With PBEsol, we obtain for the band of the umbrella of CH3 bonded to Si (2 modes per cell) at the reacting site after the step O-H* + SiMe3(OMe) → O-SiMe2(OMe)* + CH4 on α-cristobalite SiO2(101) with 4.9 single silanols per nm² (1.6 nm² cell) (remark: not checked against measurements; the product may have lower forms; rough, from few k-points) a total in-plane IR intensity per cell (both components added) of 68 km/mol.